Q: What does r2SCAN give for Pb replacing Nb (PbNb) (5-fold site) in BaNb$_{4}$O$_{6}$ (P4/mmm) (25% Pb-doped)?
A: The cell length a is 4.311 Å, the lattice parameter c is 8.356 Å, the average distance from the dopant site to its 5 nearest neighbors is 2.168 Å and the relative change in volume per atom is 7.547 %.

Q: What does PBEsol give for Nb replacing vanadium (Nb$_\text{V}$) in VGa$_{2}$O$_{4}$ (Imma) (1 out of 4)?
A: The DOS near E$_{F}$ (about ±0.4 eV) is 0.284 states/eV per atom, the degree of spin polarisation around E$_{F}$ is -11.27 %, the net magnetic moment of the simulation cell (spin only) is 0.809 μB and the largest on-site spin moment is 1.970 μB.

Task: estimate the HSE06 result for the (11-20) surface of KBiSeTe (R3m) (4.4 Å film).
Answer: average nearest-neighbor distance 2.852 Å, separation of the film's two opposite outermost atomic planes 2.364 Å and smallest interatomic separation 2.646 Å

Q: What does HSE06 give for the (10$\bar{1}$0) surface of Nb$_{2}$FeGa$_{3}$ (P6$_{3}$/mmc) (8.7 Å slab) (remark: doubtful)?
A: The magnetization M is 0.36 μB per atom.

Task: estimate the PET-MAD-S 1.6 (machine-learned potential) result for MgLaY (I4mm).
Answer: mean atomic volume 31.7 Å³/atom

Q: What does HSE06 give for the (11$\bar{2}$0) surface of CaBSi (P$\bar{6}$m2) (10.6 Å slab)?
A: The workfunction is 3.48 eV.

Task: estimate the HSE06 result for the (010) surface of Pb$_{4}$SnSSe$_{4}$ (C2/m) (8.5 Å slab) (remark: doubtful: it includes the strain energy of another functional's geometry).
Answer: specific surface energy 0.22 J/m²

Q: What does HSE06 give for the (001) surface of NaCl-type thorium nitride (7.7 Å slab)?
A: The theoretical band-gap energy is 0.00 eV.

Task: estimate the PBEsol result for the (110) surface of CaMgYZn (P4mm) (12.6 Å film).
Answer: theoretical band-gap energy 0.00 eV

Task: estimate the HSE06 result for Sb replacing Sn (SbSn) (6-fold site) in a sheet of ditin trioxide (1 out of 12) (remark: doubtful).
Answer: conduction band minimum below the vacuum level 3.63 eV

Task: estimate the HISS result for Mg substituting for Ag (next to 12 Ag) in PtAg3 (P-6m2) (16.7% Mg).
Answer: DOS near E$_{F}$ (about ±0.4 eV) 0.284 states/eV per atom

Q: What does r2SCAN give for Ba5Bi2O2 (P4/mmm)?
A: The cell length a is 5.395 Å and the lattice parameter c is 10.67 Å.

Task: estimate the M06-SX result for rock-salt MgSe (Fm-3m).
Answer: theoretical band-gap energy 3.08 eV
Measurements on MgSe (zinc blende, F-43m) find a band gap of 4.05 eV (300 K).

Task: estimate the PET-OMat-S (machine-learned potential) result for Ca$_{2}$Ir$_{2}$Ni (Immm).
Answer: K$_{0}$ 97 GPa

Q: What does HSE06 give for the (010) surface of Ti3C (Immm) (12.5 Å film)?
A: The workfunction is 3.50 eV.

Q: What does r²SCAN+rVV10 give for the (10-10) surface of Ta2Co3Si (P63/mmc) (4.2 Å film)?
A: The workfunction is 4.26 eV.

Task: estimate the PBEsol result for Au replacing Cu (AuCu) in Ti$_{2}$CuAl$_{3}$ (P3m1) (1 out of 4).
Answer: substitution energy -0.80 eV

Task: estimate the HSE06 result for Ta replacing Sc (TaSc) in ScGaAl (P$\bar{6}$m2) (1 out of 12).
Answer: DOS near E$_{F}$ (about ±0.4 eV) 0.290 states/eV per atom

Q: What does LDA give for an ultrathin sheet of CaS$_{2}$O$_{6}$ (R3) (1-layer)?
A: The conduction band minimum below the vacuum level is 2.46 eV.

Q: What does optB88-vdW give for La$_{6}$Pd$_{6}$Ag$_{6}$Al$_{11}$Ga (Cmm2)?
A: The DOS near E$_{F}$ (about ±0.4 eV) is 0.657 states/eV per atom.

Q: What does PBEsol give for Ag$_{3}$Au$_{3}$Cu (Imm2)?
A: The enthalpy of formation is -0.02 eV per atom.

Q: What does HSEsol give for a (100)-oriented slab of YbRu$_{2}$Si$_{2}$ (thickness ≈ 8 Å, Au substituted for the outermost Ru)?
A: The DOS near E$_{F}$ (about ±0.2 eV) is 0.441 states/eV per atom.

Q: What does r2SCAN give for the (11$\bar{2}$0) surface of Co$_{2}$PtNiCu$_{4}$ (P3m1) (6.4 Å slab)?
A: The DOS near E$_{F}$ (about ±0.2 eV) is 0.639 states/eV per atom, the degree of spin polarisation around E$_{F}$ is -45.07 % and the largest on-site spin moment is 2.107 μB.

Q: What does HSEsol give for the (110) surface of Sc8C2O (C2/m) (16.8 Å film) (remark: doubtful: it includes the strain energy of another functional's geometry)?
A: The specific surface energy is 1.51 J/m².

Q: What does PBEsol give for neutral antisite Si on the Sb sublattice (SiSb) (site 1 of 2) in La$_{8}$SiSb$_{5}$ (I$\bar{4}$) (28-site supercell) (remark: doubtful: the average over energy may be far from the value at the Fermi level itself, and can even change the other way)?
A: The DOS near E$_{F}$ (about ±0.4 eV) is 0.855 states/eV per atom.

Task: estimate the r²SCAN+rVV10 result for Cr replacing Mn (CrMn) in Sr$_{2}$MnTe$_{2}$F$_{2}$ (P$\bar{4}$m2) (1 out of 4).
Answer: net magnetic moment of the simulation cell (spin only) 1 μB and largest on-site spin moment 4.419 μB

Task: estimate the r2SCAN result for Na$_{3}$Ba$_{3}$Sb$_{2}$Bi (P$\bar{6}$2m).
Answer: electron band mass 0.24 mₑ

Task: estimate the MS-PBEl result for BeZn$_{4}$Se$_{3}$Te$_{2}$ (Imm2) (remark: doubtful: it includes the strain energy of another functional's geometry).
Answer: enthalpy of formation -0.55 eV per atom

Task: estimate the r2SCAN result for the (100) surface of CuIn$_{5}$ (I4/mcm) (3.5 Å slab).
Answer: specific surface energy 0.56 J/m²

Q: What does LDA give for a neutral In vacancy defect (VIn) (site 2 of 4) in In$_{6}$N$_{2}$P$_{3}$As (Cm) (36-site supercell) (remark: doubtful: the moment doesn't fit the electron count, so bands are partly filled on this k-mesh)?
A: The net magnetic moment of the simulation cell (spin only) is 0.661 μB and the largest on-site spin moment is 0.059 μB.

Task: estimate the HSE12 result for Sb substituting for Pt in a sheet of HfSnPtS6 (1 in 4).
Answer: theoretical width of the largest electronic gap close to E$_{F}$ 1.031 eV and largest on-site spin moment 0.146 μB

Q: What does LDA give for the (11$\bar{2}$0) surface of Au$_{2}$Cu$_{2}$Sn$_{3}$Bi (P3m1) (6.4 Å slab)?
A: The theoretical band-gap energy is 0.00 eV.